| Crystal | System | Method | Remark | Initial-state contribution to the O 1s binding energy shift from the average over O atoms in the defect-free film [eV] | O 1s binding energy shift without final-state effects, relative to the same atom in the absence of the defect [eV] |
|---|---|---|---|---|---|
| low-density non-crystalline InGaZnO₄ (mass density 4.75 g/cm³) | O atom (bonded to 2 Ga and 1 Zn; 3.09 Å from the defect) at interstitial H (charge -1; as H on metal; nearest metals In at 1.8 Å, Ga at 2.7 Å, Zn at 2.8 Å, Ga at 3.1 Å and In at 3.3 Å) | r²SCAN | not checked against measurements; a learned potential made the glass; usually not the lowest form at this charge; without the cell's charged background, about 0.2 eV higher per unit of positive charge; with the core hole its sign may differ | 0.25 | -0.01 |